Nb2Ta2VAl in C2/m | SCAN (remark: doubtful: it includes the strain energy of another functional's geometry) | mixing energy relative to Nb2V3Al and Nb2Ta3Al in the R-3m structure: -7.674 meV per atom